Calculated properties

Task: estimate the SOGGA result for Al$_{4}$IrNi$_{2}$Ru (R-3m).
Answer: DOS within ~0.2 eV of E$_{F}$ 0.532 states/eV per atom